compound; system; theory; remark; Gibbs energy of the reactant complex relative to the separated reactants (25 °C) [kJ/mol]; Gibbs energy of the first intermediate relative to the separated reactants (adduct, 25 °C) [kJ/mol]; Gibbs energy of the second transition state relative to the separated reactants (3 H transfers, 25 °C) [kJ/mol]; Gibbs energy of the second intermediate relative to the separated reactants (adduct, 25 °C) [kJ/mol]; Gibbs energy of the third transition state relative to the separated reactants (Si-O forms, 25 °C) [kJ/mol]; Gibbs energy of the third intermediate relative to the separated reactants (adduct, 25 °C) [kJ/mol]
Si–N bond rupture upon H₃PO₄ attack on the silicon nitride model compound Si(NH₂)₂(OH)-NHSiH₃ in aqueous media; 4 further explicit waters, etchant at 1 mol/L, associative path; LC-ωPBE-D3(BJ)/SMD//B3LYP-D4; this method missed its lab check; -5.3; -42.1; -31.5; -70.2; -39.4; -42.7